DFT results

crystal	space group	case	functional	remark	relative energy taking the P1 atomic ordering with 89% unlike-species pairs as zero [meV per atom]
Te₄Se₅	P1, triclinic	ordered P1 structure with 22% unlike-atom pairs	PBE+D3	doubtful: it includes the strain energy of another functional's geometry	33.93